Computed values

Compound, Symmetry, Case, Theory, Remark, "Axial component of the ⁴⁷Ti hyperfine tensor, (A∥ − a_iso)/2 [MHz]"
tetragonal SrTiO3, -, "tungsten at the titanium position, charge +1, spin 1/2, about C1 symmetry, nucleus: Ti with 6 O at 1.88 to 2.03 Å, 3.95 Å from the atom with the most spin", PBEsol on HSE06 geometries, "hardly checked against measurements for such a metal; some of the distortion may be the host's own; the orbital term is left out, and may be large", 1.17
HfO2, Pca21, "C on O's site next to Ti on Hf's site, charge +1, spin 1/2, on the O site with 3 Hf at a mean 2.10 Å, about C1 symmetry, nucleus: Ti with 6 O at 1.92 to 2.20 Å and 1 C at 1.94 Å, part of the defect, 1.94 Å from the atom with the most spin", HSE06 hybrid DFT, "transition-metal guests' couplings missed their lab check; this charge is never the stable one; the electron may be partly the host's own; the orbital term is left out, and may be large", -3.70